DFT results

Formula; Symmetry; Case; Theory; Remark; Result
wurtzite Al0.67Sc0.33N with Zn on 4.17% of the cation sites and Si on 4.17% of the cation sites; -; stress-free, one quasi-random Al28Sc16Si2Zn2N48 cell, single domain; DFT-HSE06; not checked against measurements; "piezoelectric constant e33 2.47 C/m²; piezoelectric constant e31 -0.70 C/m²; piezoelectric constant e15 -0.25 C/m²; piezoelectric constant e31,f of a clamped film -2.27 C/m²"
Ta(NMe2)5 adsorbed on α-cristobalite SiO2(101) with 4.9 Si-CH3 per nm²; -; coverage 0.61 per nm², intact; HSE06-D3//r2SCAN+rVV10; not checked against measurements; adsorption energy (negative if bound) -0.70 eV
amorphous In-Ga-Zn oxide (In:Ga:Zn = 2:1:1); -; "Zn atom (bonded to 5 O; 3.67 Å from the defect) at interstitial H (charge -1; as H on metal; nearest metals In at 1.8 Å, In at 1.9 Å, Ga at 2.8 Å, In at 3.4 Å and Ga at 3.5 Å)"; HSE06 on r2SCAN geometries; "such values missed their lab check; a learned potential made the glass; usually not the lowest form at this charge"; quadrupole coupling C_Q of ⁶⁷Zn -40.1 MHz
CH2CNCH* dissociation to CHCNCH* + H* at the (111) surface of iridium; -; -; harmonic transition-state theory on rev-vdW-DF2; this method missed its lab check on barriers; "log10 of the forward rate constant in s⁻¹ (200 °C) 9.6; log10 of the forward rate constant in s⁻¹ (300 °C) 10.2; log10 of the forward rate constant in s⁻¹ (400 °C) 10.6; log10 of the backward rate constant in s⁻¹ (300 °C, per site at unit coverages) 7.3"
Se-site Cl in free-standing 2H-MoSe2 single layer; -; -; dielectric-dependent range-separated hybrid r2SCAN; -; "most stable charge with Fermi level in mid gap 1 e; highest stable charge 1 e; lowest stable charge -1 e"
amorphous WO3 with an OH density of 4.1 nm⁻², as a model of native W oxide; -; reaction SiMe3(NMe2) → SiMe3* + NMe2* (SiMe3(NMe2) = (dimethylamino)trimethylsilane), supercell area of 1.46 nm²; optB88-vdW//r2SCAN+rVV10; "not checked against measurements; one patch of a glass that a learned potential made"; reaction energy (from the separated reactants to the adsorbed products, with the surface annealed) -1.33 eV
e + WF3Cl → F + WF2Cl+ + 2e (dissociative ionization, gas phase); -; -; PBE0-D3(BJ)//ωB97X-D3(BJ); "not checked against measurements; a ground state's spin is unsure"; thermochemical threshold energy at 0 K 13.30 eV
aqueous conversion of [Ru(C3H6NO2)(H2O)4]²⁺ (octahedral, doublet, ligand bound by 1 amine N and 1 carboxyl O) to [Ru(C3H7NO2)(OH)(H2O)4]²⁺ (octahedral, doublet, ligand bound by 1 carboxyl O, protonated at amine N); -; "balanced by liquid water; ligand, in any protonation state: β-alaninate"; r2SCAN-D4/SMD//B3LYP-D4 with no outer waters; not checked against measurements; standard Gibbs energy change at 25 °C 5.7 kJ/mol
OsAl; Pm-3m; (111) top surface, current in that plane and perpendicular to [10-1], single crystal with fully diffuse surfaces; r2SCAN + a Boltzmann size-effect model; "not checked against measurements; its bulk resistivity comes from a calculation that missed its lab check"; "thin-film resistivity at 295 K (5 nm thick) 12.8 μΩ cm; thin-film resistivity at 295 K (10 nm thick) 9.71 μΩ cm; thin-film resistivity at 295 K (20 nm thick) 8.01 μΩ cm"
a-InGaZnO4 (cooling rate 3 K/ps); -; "Ga atom (bonded to 4 O; 3.58 Å from the defect) at interstitial H (charge -1; as H on metal; nearest metals In at 1.9 Å, Zn at 1.9 Å, Zn at 2.5 Å, In at 3.2 Å and In at 3.3 Å)"; LAK on r2SCAN geometries; "such values missed their lab check; a learned potential made the glass; usually not the lowest form at this charge; includes a lasting rearrangement of the glass"; quadrupole coupling C_Q of ⁷¹Ga -20.8 MHz
NH2NH* dissociation to NH2N* + H* at the (111) surface of copper; -; -; harmonic transition-state theory on rev-vdW-DF2; this method missed its lab check on barriers; "log10 of the forward rate constant in s⁻¹ (200 °C) 0.6; log10 of the forward rate constant in s⁻¹ (300 °C) 3.0; log10 of the forward rate constant in s⁻¹ (400 °C) 4.7; log10 of the backward rate constant in s⁻¹ (300 °C, per site at unit coverages) 5.8"
gas-phase dissociative electron attachment e⁻ + MoCpMe(CO) → MoMe(CO) + Cp⁻; -; -; PBE0-D3(BJ)//ωB97X-D3(BJ); "not checked against measurements; a ground state's spin is unsure"; thermochemical threshold energy at 0 K 2.10 eV
Li+In co-substituted ZnO in the zinc blende structure (cation site fractions: Li 8.33%, In 8.33%); -; fully relaxed, single Zn40Li4In4O48 SQS; HSE06 on r2SCAN+rVV10 geometries; not checked against measurements; energy relative to the wurtzite phase 14.1 meV per formula unit
AuCu3-type YIn3; -; -; LAK; not checked against measurements; "Fermi surface area summed over both spins 26.2 Å⁻²; mean Fermi velocity 9.78 ×10⁵ m/s; density of states at the Fermi level 0.473 states/(eV atom)"
amorphous mixed oxide of indium, gallium and zinc in the atomic proportions 1:1:4; -; "Zn atom (neighbours O at 1.92, 1.95, 1.99 and 2.12 Å; nearest metal Ga at 2.87 Å; 2.28 Å from the defect) at an O vacancy holding one H (charge 0; as H on metal; the missing O was bonded to 4 Zn; nearest metals Zn at 1.5 Å, Zn at 2.3 Å, Zn at 2.9 Å, Zn at 3.1 Å and Zn at 3.2 Å)"; DFT-r2SCAN; "not checked against measurements; a learned potential made the glass; it may ionize in a larger cell; the isotropic part lacks core polarization; this form is never the stable one in HSE06"; "isotropic ⁶⁷Zn hyperfine coupling 15.3 MHz; principal ⁶⁷Zn hyperfine value (smallest in size) 13.3 MHz; principal ⁶⁷Zn hyperfine value (middle in size) 13.8 MHz; principal ⁶⁷Zn hyperfine value (largest in size) 18.8 MHz"
non-crystalline In2O3; -; O atom (bonded to 3 In at 2.07 to 2.14 Å), non-defective cell, melt-quench realization 1; HSE06 on r2SCAN geometries; "such values missed their lab check; a learned potential made the glass"; quadrupole coupling C_Q of ¹⁷O -4.30 MHz
ordered In0.125Al0.875N; Cm; Mg_In, ordered alloy, chemical potentials referenced to the elemental phases; r2SCAN with HSE06 band edges; not checked against measurements; "formation energy with Fermi level in mid gap -1.43 eV; most stable charge with Fermi level in mid gap -1 e"
dimerized Si(100) (2×1) fully covered by NH2/H pairs, one per dimer, with the NH2 groups in line along one side of the row; -; "Cl atom (bonded to Zr; one of 4 alike) of intact adsorbed ZrCl4, surface coverage 0.85 nm⁻²"; PBEsol ΔSCF on r2SCAN+rVV10 geometries; its lab check passed, but had no case like this; core-level Cl 2p3/2 binding energy (from the vacuum level of the adsorbate-free surface, calibrated to one measured line) 202.68 eV
surface reaction CH2NH* → CHNH* + H* on the Si-terminated PtSi(011) surface (axes b < a < c); -; -; harmonic transition-state theory on r2SCAN+rVV10//rev-vdW-DF2; the same calculation in rev-vdW-DF2 missed its lab check on barriers; "log10 of the forward rate constant in s⁻¹ (200 °C) 1.2; log10 of the forward rate constant in s⁻¹ (300 °C) 3.2; log10 of the forward rate constant in s⁻¹ (400 °C) 4.6; log10 of the backward rate constant in s⁻¹ (300 °C, per site at unit coverages) 5.4; log10 of the reaction probability per collision from the gas (300 °C) 0.0"
substitutional fluorine impurity (F_O) in amorphous In-Ga-Zn-O of composition In:Ga:Zn = 3:1:2; -; O site originally coordinated by three In atoms at 2.03, 2.05 and 2.08 Å; DFT-r2SCAN; "a learned potential made the glass; not checked against measurements; one site in one model; in a larger cell the conduction band may take its electrons"; transition level below conduction band (+1/-1) -1.07 eV
gas-phase reaction ZnCl(SH) → ZnCl + SH; -; -; ωB97M(2)//PBE0-D3(BJ); not checked against measurements; bond dissociation enthalpy at 298 K 350.3 kJ/mol
Si0.5Ge0.5(100) 2×1 with a single F bonded to each dimer atom; -; "etch step (*Si)GeF3 + *Si-F → *Si + *Si + GeF4(g) (GeF4 leaving, with a neighbour's F; once the site has reacted with 2 F2), initial bond lengths at one Ge site: Ge–F 1.70, 1.74, 1.75 Å, Ge–Si 2.38 Å, cell area 1.22 nm²"; rev-vdW-DF2//r2SCAN+rVV10; "not checked against measurements; one random arrangement of the alloy; other bonds change too"; reaction energy (to the adsorbed products, before desorption) 1.79 eV
atomic H adsorbed on Ni/Si-terminated NiSi(111) precovered with 2.6 Si per nm²; -; 1.16 nm² cell; r2SCAN+rVV10//rev-vdW-DF2; the same calculation in rev-vdW-DF2 missed its lab check on clean surfaces; "formation energy (against H2(g)) -0.44 eV; change in adsorption energy from the clean surface (positive if weaker) 0.30 eV"
a-Si2N2O slab carrying 1.7 NH2, 3.4 OH and 3.4 NH per nm² of surface; -; etch step (*NH)2(*O)Si(OH) + HF(g) → (*NH)2SiF(OH) + *OH (HF breaking the Si-O back bond, with a neighbouring group of the surface as the proton's relay), reacting Si: initial d(Si-O) = 1.62, 1.66 Å, d(Si-N) = 1.70, 1.73 Å, 1.66 Å bond broken, 1.18 nm² supercell; HSE06-D3(BJ)//r2SCAN+rVV10; "not checked against measurements; one patch of a glass that a learned potential made; one site of one small amorphous model; the surface is metastable, as it has a lower form"; "adsorption energy before reaction (negative if bound) -0.47 eV; reaction energy (from the separated reactants to the product, at the best site found) -0.71 eV"
F⁻ + SF2Br dissociation channel of isolated SF3Br⁻; -; -; ωB97M-V//ωB97X-D3(BJ); not checked against measurements; dissociation energy at 0 K 2.90 eV
ligand exchange [Pb(H2O)6]²⁺ + SO4²⁻ ⇄ [Pb(SO4)(H2O)3]⁰ + 3 H2O in aqueous medium; -; ligand, in any protonation state: sulfate; ωB97M-V/C-PCM//B3LYP-D4 with no outer waters; the same calculation in ωB97M-V/SMD missed its lab check; log10 of the binding constant at 25 °C 15.9
second intermediate in the aqueous oxidation of the Si-Si bond of SiH2(OH)-Si(SiH3)(GeH3)2 (a cluster model of SiGe) by H2O2; -; "3 further explicit waters, etchant at 1 mol/L, multistep oxidation; at this point: adduct"; B3LYP-D4/C-PCM; -; Si-Si distance (bond to the leaving group) 2.352 Å
c-BN; -; Hf_B, 1×10²⁰ cm⁻³ of defects in the +1 charge state, neglecting phonon-carrier scattering; HSE06 (partly with r2SCAN force constants) + T-matrix and Boltzmann transport; "the same calculation in r2SCAN missed its lab check on dopants that give free carriers; the defect's scattering is probably a little low; from a small supercell, whose images affect the defect strongly"; "reduction of the lattice thermal conductivity at 300 K 70 %; added thermal resistivity at 300 K 2.6 m K/kW"
H-covered Ge(110); -; reaction H* + H* → H2(g) (recombinative desorption) at two bonded surface atoms (Ge-H and Sn-H), 1.36 nm² cell; transition-state theory on HSE06-D3(BJ)//r2SCAN+rVV10; "r2SCAN+rVV10 missed its lab check on barriers; a higher saddle may lie on the way; the surface rearranged as it relaxed"; "log10 of the rate constant of crossing the barrier in s⁻¹ (300 °C) -3.3; log10 of the rate constant of crossing the barrier in s⁻¹ (400 °C) -0.7; log10 of the rate constant of crossing the barrier in s⁻¹ (500 °C) 1.1"
CHNH* fragmentation step giving CH* + NH* on an Pt(111) slab; -; -; optB88-vdW//rev-vdW-DF2; the same calculation in rev-vdW-DF2 missed its lab check; activation barrier from the adsorbed reactant 1.84 eV
xenon–platinum neutral-atom pair in isolation; -; state: lowest found, energy reference: free atoms; scalar-relativistic ωB97M-V; "not checked against measurements; lacks spin-orbit coupling, which matters here"; "interaction energy (1.2 Å apart) 140.0 eV; interaction energy (1.3 Å apart) 89.66 eV; interaction energy (1.4 Å apart) 57.51 eV; interaction energy (1.5 Å apart) 36.74 eV; interaction energy (1.6 Å apart) 23.20 eV; interaction energy (1.8 Å apart) 8.534 eV"
the reaction CH3I* → CH3* + I* on Si-terminated hexagonal MoSi2(10-11); -; -; harmonic transition-state theory on RPBE//rev-vdW-DF2; the surface itself rearranges; log10 of the backward rate constant in s⁻¹ (300 °C, per site at unit coverages) -7.1